Y9ZnGa2 in Cmmm by AM05 (remark: doubtful: it includes the strain energy of another functional's geometry) -> energy of mixing from Y3Zn and Y3Ga in the P4/mmm structure -2.318 meV/atom